Simulation summary

When PdMg2 in I4/mcm is calculated with PBEsol, the Hill-averaged shear modulus GH is 29.38 GPa, the Young's modulus E in the Hill approximation is 76.64 GPa, the c11 is 93.99 GPa, the c12 is 66.75 GPa, the c13 is 31.58 GPa and the c33 is 140.2 GPa.
We ran PET-OMat-S (machine-learned potential) on Ta4Pt4AlIn3 in P-43m and found that its Hill-averaged shear modulus GH is 62.92 GPa, its Young's modulus E in the Hill approximation is 167.4 GPa, its max. Γ phonon freq. (computed cell) is 292.8 cm-1, its ΔE_mix vs. F-43m TaPtAl and F-43m TaPtIn is 3.844 meV/atom, its ν (Hill average) is 0.331 and its isotropic aggregate VP is 4.376 km/s.